crystal, case, theory, remark, "core-level Cu 2p3/2 binding energy (from the Fermi level, calibrated to one measured line) [eV]", core-level Cu 2p3/2 binding-energy shift (relative to the substrate's own line) [eV]
bare Cu(111), "surface Cu atom (bonded to 9 Cu, and to S of the adsorbate; 0.1 Å above the adsorbate-free surface's top heavy atom; one of 3 alike) beside reacted COS (split into CO (on Cu) and S (on Cu)), coverage 1.14 per nm²", RPBE ΔSCF on r2SCAN+rVV10 geometries, "its lab check passed, but had no case like this; other products may be lower", 932.74, -0.07